| Crystal | Symmetry | System | Method | Remark | Result |
|---|---|---|---|---|---|
| 2H-MoTe2 | P63/mmc | - | GLLB-SC | doubtful | harmonic mean of the directional hole effective masses 1.513 m0 |
| Hf3ZrS4Se4 | Pm | sheet, 2 layers | PBE+D3(BJ) | - | harmonic mean of the directional hole effective masses 0.203 m0 |
| thallium oxide Tl2O | R-3m | isolated sheet, 1 layer | rev-vdW-DF2 | - | harmonic mean of the directional hole effective masses 0.243 m0 |
| ordered Sn0.5Ge0.5Se0.5S0.25Te0.25 | Pm | - | LDA | doubtful: the gap is so narrow that the bands may be inverted | harmonic mean of the directional hole effective masses 0.194 m0 |
| Ge2Sb4SeTe7 | Cm | - | r2SCAN+rVV10 | doubtful: the gap is so narrow that the bands may be inverted | harmonic mean of the directional hole effective masses 0.119 m0 |
| Y2TaSbO8 | P2 | - | PW91 | doubtful | harmonic mean of the directional hole effective masses 3.545 m0 |
| Al2NP | Pmn2_1 | - | LDA | doubtful: the gap is so narrow that the bands may be inverted | harmonic mean of the directional hole effective masses 0.353 m0 |
| BiAsSb2S6 | Cm | - | r2SCAN+D3(BJ) | - | harmonic mean of the directional hole effective masses 1.177 m0; frequency of the highest optical mode at Γ in the computed cell 350.5 cm-1; enthalpy of mixing ΔH_mix from the C2/m end members BiSbS3 and AsSbS3 5.748 meV/atom |
| In3AlO6 | R3 | - | r²SCAN | doubtful | harmonic mean of the directional hole effective masses 2.581 m0 |
| ordered W0.5Mo0.5Te2 | C2/m | isolated sheet, 1 layer | PBE+D3(BJ) | - | harmonic mean of the directional hole effective masses 0.555 m0 |
| Hf2TiSnO8 | Cm | - | PBEsol | doubtful | harmonic mean of the directional hole effective masses 6.668 m0 |
| sodium silver iodide NaAg3I4 | P-43m | - | PBE | - | harmonic mean of the directional hole effective masses 0.593 m0; arithmetic mean of the Voigt and Reuss shear moduli 3.92 GPa; Hill-averaged Young's modulus 11.07 GPa; frequency of the highest optical mode at Γ in the computed cell 144.3 cm-1; enthalpy of mixing ΔH_mix from the F-43m end members AgI and NaI 5.033 meV/atom |
| scandium indium oxide ScIn3O6 | R3 | - | PBEsol | doubtful | harmonic mean of the directional hole effective masses 2.016 m0 |
| Li2TaNbN4 | C2/m | - | LDA | doubtful | harmonic mean of the directional hole effective masses 0.767 m0 |
| alpha-GeSe | Pnma | - | SCAN | doubtful | harmonic mean of the directional hole effective masses 0.319 m0 |
| ordered Sn0.5Si0.5O2 | Immm | - | LDA | - | harmonic mean of the directional hole effective masses 1.594 m0 |